Formula & Case & Method & d$_{min}$(N_ads-Cu_surf) [Å] \\
\hline
dimethylamine adsorbed on an adsorbate-free Cu(110) surface & molecular adsorption, coverage 0.93 nm⁻² & rev-vdW-DF2 & 2.07 \\